Simulation summary

compound & space group & system & theory & ΔEf [eV] \\
\hline
Ti3AuAl2 & P4/mmm, no. 123 & neutral antisite Ti on the Au sublattice, 24-atom cell, from the pure elements & DFT-PBEsol & 1.2 \\